Task: estimate the r²SCAN result for La1 Si1 Ta1 [P4/nmm] (remark: metallic, and in good metals electrons carry most of the heat).
Answer: electronic contribution to the thermal conductivity at 300 K (Wiedemann–Franz law) 17 W/m-K, K/G 1.81, longitudinal acoustic velocity 3.94 km s⁻¹, sound velocity v_T (shear mode) 2.23 km s⁻¹, mean sound speed 2.48 km s⁻¹, Θ_D 258 K and κ_min 0.57 W/m-K

Q: What does r²SCAN give for Au1 La2 O2 [I4/mmm] (remark: metallic, and in good metals electrons carry most of the heat)?
A: The electronic contribution to the thermal conductivity at 300 K (Wiedemann–Franz law) is 27 W/m-K, the K/G is 3.26, the longitudinal acoustic velocity is 3.53 km s⁻¹, the sound velocity v_T (shear mode) is 1.65 km s⁻¹, the mean sound speed is 1.85 km s⁻¹, the Θ_D is 199 K and the κ_min is 0.49 W/m-K.

Q: What does r²SCAN give for La7 Ni16 [I-42m] (remark: metallic, and in good metals electrons carry most of the heat)?
A: The electronic contribution to the thermal conductivity at 300 K (Wiedemann–Franz law) is 4.4 W/m-K, the K/G is 3.83, the longitudinal acoustic velocity is 4.13 km s⁻¹, the sound velocity v_T (shear mode) is 1.82 km s⁻¹, the mean sound speed is 2.05 km s⁻¹, the Θ_D is 240 K and the κ_min is 0.67 W/m-K.

Q: What does r²SCAN give for SrAlSi2 [P-3m1] (remark: metallic, and in good metals electrons carry most of the heat)?
A: The electronic contribution to the thermal conductivity at 300 K (Wiedemann–Franz law) is 12 W/m-K, the K/G is 1.52, the longitudinal acoustic velocity is 6.01 km s⁻¹, the sound velocity v_T (shear mode) is 3.56 km s⁻¹, the mean sound speed is 3.94 km s⁻¹, the Θ_D is 413 K and the κ_min is 0.90 W/m-K.

Task: estimate the r²SCAN result for In1 Ir2 Y2 [Immm] (remark: metallic, and in good metals electrons carry most of the heat).
Answer: electronic contribution to the thermal conductivity at 300 K (Wiedemann–Franz law) 14 W/m-K, K/G 3.06, longitudinal acoustic velocity 4.06 km s⁻¹, sound velocity v_T (shear mode) 1.94 km s⁻¹, mean sound speed 2.18 km s⁻¹, Θ_D 234 K and κ_min 0.57 W/m-K

Q: What does r²SCAN give for Ru1 V3 [Cmcm] (remark: metallic, and in good metals electrons carry most of the heat)?
A: The electronic contribution to the thermal conductivity at 300 K (Wiedemann–Franz law) is 69 W/m-K, the K/G is 2.49, the longitudinal acoustic velocity is 6.78 km s⁻¹, the sound velocity v_T (shear mode) is 3.47 km s⁻¹, the mean sound speed is 3.89 km s⁻¹, the Θ_D is 490 K and the κ_min is 1.4 W/m-K.

Task: estimate the r²SCAN result for Sr2PtIrN2 [Pmmm] (remark: metallic, and in good metals electrons carry most of the heat).
Answer: electronic contribution to the thermal conductivity at 300 K (Wiedemann–Franz law) 170 W/m-K, K/G 2.14, longitudinal acoustic velocity 4.60 km s⁻¹, sound velocity v_T (shear mode) 2.47 km s⁻¹, mean sound speed 2.76 km s⁻¹, Θ_D 309 K and κ_min 0.75 W/m-K

Task: estimate the r²SCAN result for Y3Mg3Zn2Al [P-62m] (remark: metallic, and in good metals electrons carry most of the heat).
Answer: electronic contribution to the thermal conductivity at 300 K (Wiedemann–Franz law) 19 W/m-K, K/G 1.98, longitudinal acoustic velocity 4.94 km s⁻¹, sound velocity v_T (shear mode) 2.71 km s⁻¹, mean sound speed 3.02 km s⁻¹, Θ_D 316 K and κ_min 0.71 W/m-K